First-principles data

crystal & case & theory & net unpaired spin inside the atomic Voronoi polyhedron [electrons] \\
\hline
diamond cubic Si & N(Si)-Sn(Si) associate, charge 0, spin 1/2, about C3v symmetry, nucleus: Si with 3 Si at 2.33 to 2.34 Å and 1 Sn at 2.54 Å, 2.54 Å from the atom with the most spin, mean of 3 alike & PBEsol on HSE06 geometries & 0.037 \\